| Compound | Space group | Functional | Remark | Result |
|---|---|---|---|---|
| orthorhombic Co2 Fe9 Mo3 | Amm2 | DFT-r2SCAN | doubtful | maximum first-shell Mo–neighbour separation r_max 2.937 Å |
| C4H12I2CuN20 | P4nc | PBEsol+DMFT | - | largest paramagnetic-state d-shell local moment at long times 0.727 μ_B; instantaneous d-shell moment (maximum over sites) 0.874 μ_B |